1. gas-phase reaction SiH2Cl2 + CH3CH2OH → SiHCl2OCH2CH3 + H2: CCSD(T)//ωB97X-D3(BJ) reaction enthalpy at 298 K -111.0 kJ/mol
2. gas-phase reaction Mg(OtBu)2 + NH3 → Mg(NH2)(OtBu) + tBuOH: transition-state theory on ωB97M-V//PBE0-D3(BJ) (remark: not checked against measurements; the saddle lies below the separated products; the reactants first form a complex; the barrier from the reactants' complex may be much higher) log10 of the rate per molecule in s⁻¹ under 100 Pa of the co-reactant (200 °C) 3.1, log10 of the rate per molecule in s⁻¹ under 100 Pa of the co-reactant (300 °C) 4.2, log10 of the rate per molecule in s⁻¹ under 100 Pa of the co-reactant (400 °C) 5.0
3. O vacancy with added H near the interface of monoclinic HfO2(001) on amorphous SiO2, 2.5 Å into the monoclinic HfO2 from interface 1: HISS (remark: one site in one model; a metastable level in HSE06; the passivant doesn't stay bonded at the defect; a nearby site is lower; a lower state of another sort isn't counted; its depth differs with its charge; the same calculation in HSE06 missed its lab check) transition level above valence band of monoclinic HfO2 (+2/+1) 2.69 eV
4. cubic CaF2, Na-on-Ca substitution adjacent to a H interstitial, charge 0, atom: Ca with 8 F at 2.24 to 2.48 Å and 1 H at 2.31 Å, 2.3 Å from the defect: r2SCAN ΔSCF (remark: such values missed their lab check, which had only other elements) core-level Ca 2p binding-energy shift (relative to the perfect crystal) 0.22 eV, initial-state part of the Ca 2p shift (relative to the perfect crystal) 0.27 eV, final-state (screening) part of the Ca 2p shift (relative to the perfect crystal) -0.05 eV
5. the transition state of the gas-phase ligand exchange MoI4 + SiH2Cl2 → MoHI3 + SiHCl2I, triplet path: ωB97X-V Mo-I distance (breaking bond) 2.86 Å, Mo-I Mayer bond order (breaking bond) 0.69, Si-H distance (breaking bond) 1.61 Å, Si-H Mayer bond order (breaking bond) 0.52, Mo-H distance (forming bond) 1.83 Å, Mo-H Mayer bond order (forming bond) 0.38
6. InGaZnO4, knocked-on oxygen atom, layered, Ga/Zn-ordered structure, axes b < a < c, bonded to 3 In and 1 Zn, 182-atom cell at 0 K, kicked along [0.04 1 0.49], 31° from pointing at a bonded neighbour, on a line that passes 1.1 Å from the O atom 2.6 Å ahead, one trajectory after a recoil of 20.6 eV: HSE06 on r2SCAN geometries (remark: not checked against measurements) energy stored in the relaxed damage 6.00 eV
7. argutite (GeO2), Y-on-Ge substitution, charge -1: r2SCAN + T-matrix (remark: not checked against measurements; the defect's scattering is probably a little low; a charged defect's resonance can depend on the cell's size; rough, as an atom is too loosely held to be harmonic) lowest resonant phonon-scattering frequency (sharp or broad, from the scattering phase shifts) 1.1 THz
8. Al,Gd-codoped polar orthorhombic (Pca2_1) Hf0.5Zr0.5O2 with Al on 3.12% and Gd on 3.12% of the cation sites and compensating vacancies on 1.56% of the O sites, stress-free, one quasi-random Hf15Zr15AlGdO63 cell, single domain, axis 1 the long one and 3 along the polarization as counted from fluorite: GGA-PBEsol (remark: not checked against measurements) piezoelectric constant d33 -2.3 pm/V, piezoelectric constant d31 -3.0 pm/V, piezoelectric constant d32 -2.2 pm/V, piezoelectric constant d15 -2.5 pm/V, piezoelectric constant d24 10.7 pm/V, piezoelectric constant d33,f of a clamped film (along c) -3.97 pm/V
9. individual Cl atom on an uncovered InAs(110) substrate: transition-state theory on rev-vdW-DF2 with r2SCAN+rVV10's prefactor (remark: the same calculation in r2SCAN+rVV10 missed its lab check on barriers) rate per path of hopping in the easiest direction (25 °C) 2.7e+07 s⁻¹, rate per path of hopping in the easiest direction (100 °C) 2.4e+08 s⁻¹, rate per path of hopping in the easiest direction (250 °C) 2.9e+09 s⁻¹, rate per path of hopping in the easiest direction (400 °C) 1.2e+10 s⁻¹
10. gaseous Cu2(C6H6F9O3P)4(O2CCF3)2 (C6H6F9O3P has SMILES FC(F)(F)COP(OCC(F)(F)F)OCC(F)(F)F), from the crystal with space group P21/c, 2 formula units per primitive cell, an ordered model of a disordered crystal: rev-vdW-DF2 dipole moment 1.84 D, lowest harmonic wavenumber 4 cm-1, mean Cu-O bond length 2.053 Å, mean Cu-P bond length 2.208 Å
11. NiSi2 [#225], H bound to the Ni vacancy, H next to 2 Si: r²SCAN vibrational energy ħω of H in the fixed host (lowest of three modes) 58 meV, vibrational energy ħω of H in the fixed host (middle of three modes) 111 meV, vibrational energy ħω of H in the fixed host (highest of three modes) 160 meV
12. diamond-cubic Ge, C on a lattice site adjacent to a H interstitial, at the measured lattice, charge 0, spin 1/2, about C3v symmetry, nucleus: Ge with 1 H at 2.17 Å and 3 Ge at 2.41 to 2.42 Å, with the most spin: r2SCAN on HSE06 geometries net spin on the atom (in its Voronoi cell) 0.428 electrons
13. gas-phase dissociation YCl3(PMe3) → YCl3 + PMe3: r2SCAN-D4//ωB97X-D3(BJ) (remark: not checked against measurements) bond dissociation energy at 0 K 1.49 eV
14. single Fe adatom at a close-packed step of Ag(100): transition-state theory on PBEsol with r2SCAN+rVV10's prefactor (remark: the same calculation in r2SCAN+rVV10 missed its lab check on barriers; the adatom is metastable, as it's lower once it enters or rearranges the surface) rate per path of descending the step by a hop (25 °C) 9.7e-05 s⁻¹, rate per path of descending the step by a hop (100 °C) 0.22 s⁻¹, rate per path of descending the step by a hop (250 °C) 1400 s⁻¹, rate per path of descending the step by a hop (400 °C) 180000 s⁻¹
15. AlN(0001) surface precovered with 3/4 ML NH2 and 1/4 ML NH3 atop Al, with 8.0 HCl per nm² then adsorbed, 1.00 nm² cell: RPBE//r2SCAN+rVV10 (remark: the polar slab has an unscreened field) shift of the vacuum level from the unmodified surface (against the potential deep in the slab) 1.67 eV
16. hydroxylated α-Al2O3(0001), with 5.1 terminal OH and 5.1 bridging OH per nm², etch step *Al + *OH + HCl(g) + H2O(g) → *Al-Cl + H2O(g) + H2O(g) (HCl turning OH into H2O, with H2O as the proton's relay), 1.37 nm² cell: RPBE//r2SCAN+rVV10 (remark: not checked against measurements; a higher saddle may lie on the way; the saddle covers only a later part of the step; the saddle covers only part of the step) reverse barrier (from the adsorbed products) 0.30 eV
17. NbSi2 [#180], Ca impurity, rich limits set by the pure elements or spontaneous vacancies, ignoring other compounds: RPBE on r2SCAN geometries (remark: the same calculation in r2SCAN missed its lab check) equilibrium activation energy of diffusion by Si vacancies, from its most stable site (Nb-rich) 1.94 eV, equilibrium activation energy of diffusion by Si vacancies, from its most stable site (Si-rich) 4.55 eV
18. TaN [#187], I bound to the N vacancy, I next to 6 Ta and 8 N: RPBE on rescaled r2SCAN geometries (remark: not checked against measurements; the small cell strains the interstitial, raising its energy; the small cell strains the trapped impurity, raising its energy) binding energy of interstitial I to the vacancy (positive if they attract, without zero-point energy) 7.68 eV, binding energy of interstitial I to the vacancy (positive if they attract, with zero-point energy from r2SCAN) 7.68 eV
19. freestanding (010)-oriented antipolar Pbca HfO2 thin film with a thickness of 4 cation layers, indexed on a 10.0 × 5.2 × 5.0 Å cell, bare: r2SCAN+rVV10 (remark: not checked against measurements; it may have no barrier to the lower form; only metastable) energy above the lowest structure found for this film 77 meV per cation
20. polar o-HfO2 with 6.25% of the cations replaced by Y and 1.56% of the O sites left vacant as compensation, (001) film at +1% biaxial strain, one quasi-random Hf30Y2O63 cell, uniform polarization reversal with oxygen crossing the cation planes, through Pbcm: GGA-PBEsol (remark: the same calculation in r2SCAN+rVV10 missed its lab check; real films switch at far lower fields) intrinsic coercive field from the path's steepest slope (forward) 18.2 MV/cm, intrinsic coercive field from the path's steepest slope (backward) 18.0 MV/cm
21. cubic diamond (C), Te on a lattice site, charge +1, 1 unpaired electron, no free-carrier scattering, 1e20 defects/cm³: r2SCAN + T-matrix and Boltzmann transport (remark: this method missed its lab check on dopants that give free carriers; leaves out scattering by the defect's spin or reorientation) lattice thermal conductivity at 300 K (free paths limited by boundaries to 20 nm) 57.9 W/(m K), lattice thermal conductivity at 300 K (free paths limited by boundaries to 100 nm) 138 W/(m K), lattice thermal conductivity at 300 K (free paths limited by boundaries to 1000 nm) 221 W/(m K)
22. amorphous SiO2 with 4.1 OH per nm², band of the O-H stretch of hydrogen-bonded OH bonded to Si (one mode per cell) at the reacting site after the step O-H* + (O)2MoCl3* → (O)3MoCl2* + HCl (earlier: MoCl5 binds at O-H and loses Cl as HCl, then the grafted group loses Cl as HCl to another O-H), 1.5 nm² cell: rev-vdW-DF2 (remark: one small patch, and a learned potential made the glass; the product may have lower forms) mean length of the stretching bonds 0.984 Å
23. TiSi2 [Cmcm], Zr on Ti's site: optB86b-vdW on r2SCAN geometries (remark: not checked against measurements) solution energy (against bulk Zr and bulk Ti) -0.01 eV
24. gaseous Al2Cl6, name: aluminium trichloride dimer: binary-encounter-Bethe (BEB) theory on G0W0 levels//ωB97X-D3(BJ) (remark: not checked against measurements) total electron-impact ionization cross section at 15 eV 2.34 Å², total electron-impact ionization cross section at 20 eV 8.40 Å², total electron-impact ionization cross section at 30 eV 16.5 Å², total electron-impact ionization cross section at 50 eV 22.8 Å², total electron-impact ionization cross section at 70 eV 23.8 Å², total electron-impact ionization cross section at 100 eV 22.7 Å²
25. first intermediate (INT1) of the OH⁻-induced Si-Si bond cleavage in Si(SiH3)F2-SiH3 (silicon cluster model) in water, 2 further explicit waters, etchant at 1 mol/L, associative path; at this point: adduct: B3LYP-D4/C-PCM Si-Si distance (bond to the leaving group) 2.357 Å, Si-O distance (new bond) 1.700 Å, angle between the new bond and the bond to the leaving group 119 degrees
26. antiparallel CdI2-type PbCl2 bilayer, sliding path from AbC AcB stacking to AbC BaC stacking, sites lettered from the bottom, anions in capitals: rev-vdW-DF2 (remark: not checked against measurements) energy of a shear domain wall (Frenkel-Kontorova model) 0.433 eV/nm, energy of a tensile domain wall (Frenkel-Kontorova model) 0.705 eV/nm, width of a tensile domain wall (Frenkel-Kontorova model) 3.19 nm
27. Ge at the coincidence interface of Cu(111) with N-terminated WC-type TaN(0001), one solute atom per 0.66 nm², matched at 4:3 surface cells, rotated by 30°, TaN strained by -0.6% and -0.6%: r²SCAN (remark: not checked against measurements; an idealized interface, with no sites tried inside the TaN) segregation energy from a substitutional site in bulk Cu (negative if bound) (most stable site) -0.02 eV
28. amorphous oxide of In and Zn in the atomic ratio 5:1, O atom (bonded to 4 In; to 3 In without the defect; 3.94 Å from the defect) at an O vacancy (charge +2; the missing O was bonded to 4 In; nearest metals In at 2.1 Å, In at 2.4 Å, In at 2.6 Å, In at 3.1 Å and In at 3.1 Å): r²SCAN (remark: such values missed their lab check; a learned potential made the glass) quadrupole coupling C_Q of ¹⁷O -2.28 MHz, field-gradient asymmetry η 0.66
29. outward diffusion of Cl at the Al-terminated γ-TiAl(110) surface, indices of the four-atom cell, 1.5 Cl atoms/nm², from its most stable site up to 2.15 Å deep to that on the surface: BEEF-vdW on rescaled rev-vdW-DF2 geometries (remark: not checked against measurements; metastable, as a structure with a displaced host atom lies lower; the saddle leads to a state with a displaced host atom) overall barrier (without zero-point energy) 0.14 eV
30. diamond cubic Si [#227], Sn on a lattice site adjacent to Te on a lattice site, charge 0, atom: Te with 3 Si at 2.63 to 2.66 Å and 1 Sn at 2.85 Å, part of the defect: PBEsol ΔSCF on r2SCAN geometries (remark: such values missed their lab check, which had only other elements; one k-point can split like atoms by about 0.3 eV; less sure, as charge may have moved towards the hole) core-level Te 3d binding-energy shift (relative to Te on Si's site at charge +2) -1.21 eV
31. polar orthorhombic ZrO2 (space group Pca2_1) with compensating V_O on 1.56% of O sites and Al on 6.25% of cation sites, the dopants filling adjacent cation planes normal to the b axis in turn, stress-free, Zr30Al2O63 cell, uniform polarization reversal through the tetragonal structure: GGA-PBEsol (remark: the same calculation in r2SCAN+rVV10 missed its lab check; real films switch at far lower fields) intrinsic coercive field from the path's steepest slope (forward) 5.5 MV/cm, intrinsic coercive field from the path's steepest slope (backward) 7.7 MV/cm
32. bixbyite In2O3 [#206], Ga-on-In substitution adjacent to a N-on-O substitution, in its lowest form at each charge: HSE (remark: the supercell may bias an open shell's anisotropy; not checked against measurements) lowest principal value of the elastic dipole (positive if it expands the crystal) (charge 0) -8.1 eV, middle principal value of the elastic dipole (positive if it expands the crystal) (charge 0) -6.7 eV, highest principal value of the elastic dipole (positive if it expands the crystal) (charge 0) -3.6 eV